DFT results

## monoclinic Y2FeCrO6 (P2_1/c, #14), temperature: 300
DFT-r2SCAN results
τ_4ph⁻¹/τ_tot⁻¹ for heat-carrying modes (r2SCAN-BTE, T = 300 K): 6.2 %
Λ50 at 300 K (phonon BTE, r2SCAN): 52.6 nm

## perovskite GdInO3, temperature: 300
DFT-r2SCAN results
τ_4ph⁻¹/τ_tot⁻¹ for heat-carrying modes (r2SCAN-BTE, T = 300 K): 22.2 %
Λ50 at 300 K (phonon BTE, r2SCAN): 4.9 nm

## monoclinic Ge2Te3 (C2/c, #15), temperature: 300
r2SCAN+rVV10 results
τ_4ph⁻¹/τ_tot⁻¹ for heat-carrying modes (r2SCAN-BTE, T = 300 K): 17.3 %
Λ50 at 300 K (phonon BTE, r2SCAN): 22.4 nm

## monoclinic InAsTe3 (P2_1/m, #11)
r2SCAN+rVV10 results
τ_4ph⁻¹/τ_tot⁻¹ for heat-carrying modes (r2SCAN-BTE, T = 300 K): 6.6 %

## tetragonal Cd3MnTe4 (I-42m, #121), temperature: 300
DFT-r2SCAN results
τ_4ph⁻¹/τ_tot⁻¹ for heat-carrying modes (r2SCAN-BTE, T = 300 K): 27.3 %
Λ50 at 300 K (phonon BTE, r2SCAN): 219.0 nm
κL(isotopically pure)/κL(natural) − 1 (r2SCAN, 300 K): 1.06 %

## monoclinic CaGd2Te4 (C2/m, #12), temperature: 300
DFT-r2SCAN results
τ_4ph⁻¹/τ_tot⁻¹ for heat-carrying modes (r2SCAN-BTE, T = 300 K): 7.1 %
Λ50 at 300 K (phonon BTE, r2SCAN): 29.7 nm

## Mn3CrSe6 (R-3), temperature: 300
DFT-r2SCAN results
τ_4ph⁻¹/τ_tot⁻¹ for heat-carrying modes (r2SCAN-BTE, T = 300 K): 6.1 %
Λ50 at 300 K (phonon BTE, r2SCAN): 14.6 nm

## orthorhombic LiMgAlMo3O12 (Pna2_1, #33), temperature: 300
DFT-r2SCAN results
τ_4ph⁻¹/τ_tot⁻¹ for heat-carrying modes (r2SCAN-BTE, T = 300 K): 36.3 %
Λ50 at 300 K (phonon BTE, r2SCAN): 8.4 nm

## tetragonal Nd2PbO (I-42d, #122), temperature: 300, grain: 20
DFT-r2SCAN results
τ_4ph⁻¹/τ_tot⁻¹ for heat-carrying modes (r2SCAN-BTE, T = 300 K): 11.0 %
Λ50 at 300 K (phonon BTE, r2SCAN): 3.6 nm

## hexagonal ZrMoN2 (P6_3/mmc, #194), temperature: 300, grain: 20
r2SCAN+rVV10 results
τ_4ph⁻¹/τ_tot⁻¹ for heat-carrying modes (r2SCAN-BTE, T = 300 K): 5.2 %
Λ50 at 300 K (phonon BTE, r2SCAN): 36.4 nm

## tetragonal Cu3AlSe4 (I-42m, #121), temperature: 300, grain: 1
DFT-r2SCAN results
τ_4ph⁻¹/τ_tot⁻¹ for heat-carrying modes (r2SCAN-BTE, T = 300 K): 18.2 %
Λ50 at 300 K (phonon BTE, r2SCAN): 136.7 nm

## kesterite Cu2ZnSnSe4 (I-4), temperature: 300
DFT-r2SCAN results
τ_4ph⁻¹/τ_tot⁻¹ for heat-carrying modes (r2SCAN-BTE, T = 300 K): 16.4 %
Λ50 at 300 K (phonon BTE, r2SCAN): 224.2 nm

## Ni3Ga7 (Im-3m), temperature: 300
DFT-r2SCAN results
τ_4ph⁻¹/τ_tot⁻¹ for heat-carrying modes (r2SCAN-BTE, T = 300 K): 7.4 %
Λ50 at 300 K (phonon BTE, r2SCAN): 35.4 nm
κL(isotopically pure)/κL(natural) − 1 (r2SCAN, 300 K): 0.4 %

## rhombohedral NdGaTe2 (R-3m, #166), temperature: 300
r2SCAN+rVV10 results
τ_4ph⁻¹/τ_tot⁻¹ for heat-carrying modes (r2SCAN-BTE, T = 300 K): 21.0 %
Λ50 at 300 K (phonon BTE, r2SCAN): 11.4 nm

## Cu4MnSe4 (P-43m), temperature: 300
DFT-r2SCAN results
τ_4ph⁻¹/τ_tot⁻¹ for heat-carrying modes (r2SCAN-BTE, T = 300 K): 14.6 %
Λ50 at 300 K (phonon BTE, r2SCAN): 107.6 nm